Computed values

Si(CH$_{3}$)(NH$_{2}$)$_{2}$(NHSiH$_{3}$) + H$_{2}$O$_{2}$ reaction yielding Si(CH$_{3}$)(NH$_{2}$)$_{2}$(OOH) + SiH$_{3}$(NH$_{2}$) in water, undissociated molecules at 1 mol/L in pure water, no explicit solvent | ωB97M-V/SMD//B3LYP-D4 (remark: checked against only a few measurements) | ΔG of reaction (25 °C): -28.3 kJ mol⁻¹ | electronic reaction energy: -21.4 kJ mol⁻¹
diffusion of the interstitial O along the coincidence interface of Al-terminated θ-CuAl2(001) with N-terminated WC-type TaN(0001), matched at 3:15 surface cells, rotated by 15°, TaN strained by 0.1% and -3.7% | r²SCAN (remark: this method missed its lab check; an idealized interface) | E$_{seg}$ relative to the same defect in bulk CuAl$_{2}$ (negative = bound): -0.85 eV
silicon nitride (Si$_{3}$N$_{4}$) (#176), decohesion between adjacent (11-21) planes, β-Si3N4-type structure, cut between atomic planes 0.52 Å apart, with Si outermost on both sides | r²SCAN | traction at a rigid opening displacement of 1.05 Å: 52.9 GPa | traction at a rigid opening displacement of 1.4 Å: 32.8 GPa | traction at a rigid opening displacement of 1.9 Å: 10.1 GPa | traction at a rigid opening displacement of 2.6 Å: 1.62 GPa | traction at a rigid opening displacement of 3.6 Å: 0.39 GPa
aqueous cleavage of the Sn-O bond of Sn(OH)3-OZn(OH)(H2O)2 (a cluster model of an oxide of In, Ga, Zn or Sn, such as IGZO or ITO) by HF with H3O⁺, 3 further explicit waters, etchant at 1 mol/L, its parts already together, a path on which the metal first binds the new group | ωB97M-V/C-PCM//B3LYP-D4 (remark: this method missed its lab check; includes the metal's uptake of water; the metal may hold too few waters; forms with a further bridge, which can be much lower, were left out) | Gibbs free energy of association of the separated reactants into the reactant complex at 25 °C: -182.3 kJ mol⁻¹ | relative Gibbs energy of TS1 (Sn-F formation, 25 °C, separated reactants taken as zero): -155.4 kJ mol⁻¹ | Gibbs free energy of the second intermediate (bond intact, new non-water ligand on the metal) relative to the separated reactants at 25 °C: -180.6 kJ mol⁻¹
(001) SrTiO$_{3}$/LaScO$_{3}$ perovskite SL, 1 and 1 cation planes in turn, stress-free, space group Pc, pseudocubic axes a ≤ b | r2SCAN+rVV10 (remark: this method missed its lab check; the cell is polar, so this may be a frozen ferroelectric's response; omits the quantum motion that keeps real SrTiO3 non-polar) | ω$_{soft}$ (E ∥ a): 137 cm^-1 | b-axis soft-mode frequency: 137 cm^-1 | soft-mode frequency ω$_{s}$ in the c direction: 60 cm^-1 | ratio of the soft-mode dielectric strength to the ionic permittivity along a: 0.10 | ratio of the soft-mode dielectric strength to the ionic permittivity along b: 0.10 | fraction of the c-axis ionic permittivity due to the soft mode: 0.11
(-111) surface of HfF$_{4}$, top Hf atom (originally bonded to 6 F) carrying 1 Me2amd (the surface has 1 F fewer; Me2amd = N,N'-dimethylacetamidinate), 1.78 nm² cell | r2SCAN+rVV10 | net Bader charge on the Hf atom: 2.79 e | sum of the Bader charges of the ligands: -0.45 e | outward relaxation of the Hf atom: 0.07 Å | bond length from the Hf atom to its nearest bonded surface atom: 2.13 Å | remaining back-bond count of the Hf atom to the surface: 4
reactant-side complex (gas-phase oxidative addition, CoCl$_{2}$ + HI → CoHCl$_{2}$I), quartet | ωB97X-D3(BJ) | relative entropy at 298 K and 1 bar (vs. separated reactants): -102.5 J/(mol K) | overall charge on the first reactant's atoms by Hirshfeld (stockholder) partitioning: -0.27 e | spin density summed over the first reactant's atoms: 2.92
reaction Ti(CH3CH(CH3)O)4* → Ti(CH3CH(CH3)O)3* + CH3CH(CH3)O* on Si-terminated C54-TiSi2(111) | rev-vdW-DF2 (remark: this method puts whole depositions too far uphill) | reaction energy with each species adsorbed separately: -0.07 eV
cubic yttrium oxide, O$_\text{i}$-Zr$_\text{Y}$, charge +1, on the Y site with 6 O at 2.25 to 2.33 Å | r²SCAN | Bader charge on a single O atom at 3.1 Å from the defect centre: -1.43 e | Bader charge on a single Y atom at 3.3 Å from the defect centre: 2.21 e | Bader charge on a single O atom at 3.5 Å from the defect centre: -1.45 e | Bader charge on a single Y atom at 3.7 Å from the defect centre: 2.20 e | Bader charge on a single O atom at 3.8 Å from the defect centre: -1.46 e | Bader charge on a single O atom at 3.9 Å from the defect centre: -1.46 e
Al2SbAs (P-4m2), interstitial Pd, an ordered alloy | r2SCAN+rVV10 with HSE06 band edges (remark: a lower state may be missing) | zero-phonon line for electron capture in charge state +1: 0.95 eV
Ti substituting for Co at the coincidence interface of Si-terminated CoSi2(111) with Ta-terminated WC-type TaN(0001), one solute atom per 0.86 nm², matched at 7:12 surface cells, rotated by 10.9°, TaN strained by -2.2% and -2.2% | r²SCAN (remark: not checked against measurements; an idealized interface, with no sites tried inside the TaN; the conductor would break within itself first) | free-surface segregation energy from its most stable form, off the lattice sites beside an empty Co site, in bulk CoSi2 (negative if bound) (solute on the CoSi2 fracture surface): -0.35 eV
periclase (magnesium oxide), Ti$_\text{Mg}$-Li$_\text{Mg}$, in its lowest form at each charge | r²SCAN (remark: not checked against measurements) | algebraically smallest eigenvalue of P$_{ij}$, the elastic dipole tensor, in the +1 charge state with E$_{F}$ at the valence-band edge (positive if the crystal expands): -0.6 eV | elastic dipole tensor, middle principal component, q = +1, E$_{F}$ at VBM, positive if the defect expands the lattice: 0.2 eV | P$_{max}$(q = +1, E$_{F}$ = E$_{VBM}$), largest eigenvalue of the elastic dipole tensor (positive = expansion): 0.7 eV
hydroxylated monoclinic HfO2(001), with 7.6 bridging OH per nm², reaction O-H* + AlEt3 → O-AlEt2* + C2H6 (first ligand exchange), 1.06 nm² cell | RPBE//r2SCAN+rVV10 (remark: r2SCAN+rVV10 missed its lab check on barriers) | reaction barrier with respect to the adsorbed initial state: 0.11 eV | transition-state energy relative to the separated reactants: 0.30 eV | reverse activation barrier E$_{a}$,r with respect to the adsorbed products: 1.37 eV | overall barrier height including desorption, max(E$_{j}$ − E$_{i}$) over all states i and later states j: 0.30 eV
short-circuited Ru(0001)/Hf$_{0.5}$Zr$_{0.5}$O$_{2}$(001)/Ru(0001) capacitor with a polar Pca2_1 film, 8 cation planes thick, ordered alloy, hcp Ru strained to fit the film, abrupt single-domain model, polarization counted from cubic fluorite, polarized from bottom to top, with one O moved from the film's outermost layer into the electrode at the bottom interface, one per 79 Å², neutral cell | r2SCAN+rVV10 (remark: not checked against measurements; the electrode is strained by up to 5.9%) | distance of the closest zirconium atom from the vacancy site in the optimised geometry: 2.35 Å | distance of the closest ruthenium atom from the vacancy site in the optimised geometry: 1.93 Å | distance of the closest oxygen atom from the vacancy site in the optimised geometry: 2.09 Å | distance of the closest hafnium atom from the vacancy site in the optimised geometry: 2.15 Å | relaxed distance from the displaced O to its nearest Ru neighbor: 1.99 Å | distance from the moved O to the nearest O (after relaxation): 2.34 Å
C on N's site with added H near the interface of Si3N4 on the polar faces of GaN, 6.0 Å into the GaN from interface 2, the N face, (000-1), of GaN against Si3N4 | HSE (remark: one site in one model; shallow levels aren't counted) | charge state with the lowest formation energy at every Fermi level in the GaN gap: 0.00 e
prereaction complex for the ligand exchange Ga(C$_{2}$H$_{5}$)$_{3}$(g) + SiCl(CH$_{3}$)$_{3}$(g) → Ga(C$_{2}$H$_{5}$)$_{2}$Cl(g) + Si(CH$_{2}$CH$_{3}$)(CH$_{3}$)$_{3}$(g), singlet | PW6B95-D3(BJ)//ωB97X-D3(BJ) (remark: not checked against measurements) | relative enthalpy at 298 K (vs. separated reactants): -31.0 kJ mol⁻¹
wurtzite gallium nitride, P$_\text{N}$-F$_\text{N}$, charge +1, spin 1/2, about C1 symmetry, nucleus: Ga with 2 N at 1.92 Å and 1 P at 2.23 Å, with the most spin | HSE (remark: this charge is never the stable one) | nuclear quadrupole coupling constant (NQCC) of gallium-69: 39.1 MHz | EFG asymmetry parameter η: 0.40 | spin density integrated over the atom's Voronoi cell: 0.321 electrons | site-projected net spin of s character (PAW sphere): 0.067 electrons | PAW-sphere p spin population of the atom: 0.134 electrons | integrated d spin density inside the atomic PAW sphere: 0.007 electrons
the reaction SiI3* → SiI2* + I* on Si-terminated HfSi(210) (axes b < c < a) | harmonic transition-state theory on rev-vdW-DF2 (remark: this method missed its lab check on barriers; further bonds break past the saddle) | base-10 logarithm of the per-site reverse rate constant in s⁻¹ at 300 °C and unit coverages: 8.6
a-In–Ga–Zn–O with cation ratio In:Ga:Zn = 2:1:2, O atom (bonded to 1 Ga and 2 Zn at 1.80 to 1.98 Å), defect-free, quenched sample 6 | r2SCAN with semicore states (remark: such values missed their lab check; a learned potential made the glass) | oxygen-17 quadrupolar coupling C_Q: 5.17 MHz
C (Fd-3m), Si on C's site next to a vacancy of C, net spin 2 μB at charge 0 and 1 μB at charge -1 | HISS (remark: such values missed their lab check) | E$_{em}$^vert (e⁻ capture, initial q = 0): 3.90 eV | vertical defect-to-conduction-band transition energy, initial charge -1: 4.49 eV | vertical luminescence energy for valence-band hole capture, initial defect charge -1: 1.52 eV | vertical photoionization energy for hole emission from charge state 0: 2.12 eV
a-In–Ga–Zn–O with cation ratio In:Ga:Zn = 2:1:3, Zn atom (bonded to 4 O; 3.77 Å from the defect) at an O vacancy (charge +2; the missing O was bonded to 2 In and 2 Zn; nearest metals In at 2.3 Å, In at 2.6 Å, Zn at 2.7 Å, Zn at 3.0 Å and Zn at 3.1 Å) | HSE06 on r2SCAN geometries (remark: such values missed their lab check; a learned potential made the glass) | zinc-67 quadrupolar coupling C_Q: -15.2 MHz
HfC (Fm-3m), Mn on C's site | optB86b-vdW on r2SCAN geometries (remark: not checked against measurements) | solution energy of Mn relative to bulk Mn and diamond: 6.46 eV
wurtzite-structure AlN with 6.25% cation-site occupancy by zirconium and 2.08% charge-compensating metal-site vacancies, (0001) film at +1% biaxial strain, one quasi-random Al44Zr3N48 cell, lowest unconstrained path found for polarization reversal in 48 formula units | r2SCAN+rVV10 | volume per cation site at the transition state: 21.66 Å^3 | ratio of lattice constants c/a at the transition state: 1.554 | calculated energy gap (at the transition state): 2.66 eV
gaseous MoCl5(thf)⁻, triplet, anion of: pentachloro(tetrahydrofuran)molybdenum | B2GP-PLYP-D3(BJ)//ωB97X-D3(BJ) (remark: the singlet is spin-contaminated, so the true gap is probably about twice this) | ΔE(triplet → singlet) excluding zero-point energy: 0.37 eV
Ni(111) (clean surface), ordered monolayer of the carboxylic acid C7H5F9O2 (R-COOH → RCOO* + ½ H2, R = 1H,1H,2H,2H-perfluorohexyl), 2.75 molecules per nm², 1 per cell | rev-vdW-DF2 | no. of gauche bonds in tails: 0 per cell | average number of bonds to the surface: 2 per molecule | mean bond length between adsorbate O and surface Ni: 1.93 Å
non-crystalline In-Zn oxide of metal composition In:Zn = 1:5, Zn atom (bonded to 5 O; 3.28 Å from the defect) at an O vacancy with one H 2.3 Å away (charge -1; as H on metal; the missing O was bonded to 1 In and 4 Zn; the metals nearest to the vacant site are Zn at 1.5 Å, Zn at 1.7 Å, Zn at 2.0 Å, Zn at 2.4 Å and In at 2.4 Å) | r²SCAN (remark: such values missed their lab check; a learned potential made the glass; it may ionize in a larger cell; metals trap two of the electrons, and in HSE06 such forms are almost never as stable as charge +1) | zinc-67 quadrupolar coupling C_Q: 17.1 MHz | EFG asymmetry parameter η: 0.56
amorphous Al$_{2}$O$_{3}$ film on amorphous InGaZnO$_{4}$, Zn atom (bonded to 1 H at 1.79 Å and 3 O at 1.90 to 2.04 Å; bonded to the added H; 1.7 Å into the amorphous InGaZnO4 from the interface) at an O vacancy with added 2 H (charge +2; 1.7 Å into the amorphous InGaZnO4 from the interface) in a stack | r2SCAN ΔSCF on HSE06 geometries (remark: atoms' shifts narrowly missed their lab check; one small model of the interface) | core-level shift (CLS) of Zn 2p from its mean binding energy inside the pristine (defect-free) amorphous InGaZnO$_{4}$: 1.17 eV
F-substituted 2H-WSe$_{2}$ (P63/mmc, 6.25% of the Se sublattice, 2.0×10²¹ dopants/cm³), bulk layered crystal, periodic array of neutral dopants, at the undoped r2SCAN+rVV10 lattice, site symmetry m, no spin-orbit coupling | HSE06 on r2SCAN+rVV10 geometries (remark: not checked against measurements; another form is close in energy, and other methods may prefer it) | E$_{c}$(0.25 of K→H) − E$_{CBM}$ in the undoped host: 0.260 eV | change on doping of the conduction-band valley energy at 0.25 from K to H relative to E$_{C}$: -0.006 eV | depth of the K hole valley below the top of the valence band in the undoped host: 0.192 eV | Δ(E$_{VBM}$ − E_K) of the valence valley at K on doping: 0.002 eV
a-In–Ga–Zn–O with cation ratio In:Ga:Zn = 1:3:2, Zn atom (bonded to 3 O; 3.23 Å from the defect) at interstitial H (charge -1; as a hydroxyl; nearest metals Ga at 2.4 Å, Ga at 2.7 Å, Ga at 2.7 Å, Zn at 2.7 Å and Zn at 2.7 Å) | r²SCAN (remark: such values missed their lab check; a learned potential made the glass; metals trap two of the electrons, and in HSE06 such forms are almost never as stable as charge +1; includes a lasting rearrangement of the glass) | zinc-67 quadrupolar coupling C_Q: 49.2 MHz | EFG asymmetry parameter η: 0.70
a-In–Ga–Zn–O with cation ratio In:Ga:Zn = 3:2:1, In atom (bonded to 6 O; 3.75 Å from the defect) at interstitial H (charge +1; as a hydroxyl; nearest metals Ga at 2.5 Å, In at 2.6 Å, In at 2.8 Å, In at 3.1 Å and In at 3.3 Å) | r²SCAN (remark: such values missed their lab check, which had only other elements; a learned potential made the glass) | ¹¹⁵In C_Q: -244 MHz | EFG asymmetry parameter η: 0.41
interstitial H in a non-crystalline In-Si-Zn mixed oxide (In:Si:Zn = 3:1:2 by moles of metal), 145-atom sample no. 6, Fermi level at the conduction band minimum, against ½H2 | DD-PBE0 (remark: a learned potential made the glass; the activation energy is too high, to judge by measurements on In-Ga-Zn oxides) | combined formation (lowest) and long-range migration energy, E$_{f}$ + E$_{b}$, in the +1 charge state: 0.72 eV
surface AlH(CH$_{3}$)$_{2}$ splitting into AlH(CH$_{3}$) and CH$_{3}$, all adsorbed, on Al/Rh-terminated RhAl(110) precovered with 11.9 F per nm², 1.01 nm² cell | harmonic transition-state theory on RPBE//rev-vdW-DF2 (remark: the surface itself rearranges; an adsorbed state may be short-lived; it may split as it lands; the layer has a lower arrangement that the search missed; may include a further rebuilding of the surface; may be too fast, as any rise to the separated fragments isn't counted) | log10(k$_{1}$/s⁻¹), forward step, T = 200 °C: 11.3 | log10(k$_{1}$/s⁻¹), forward step, T = 300 °C: 11.6 | log10(k$_{1}$/s⁻¹), forward step, T = 400 °C: 11.8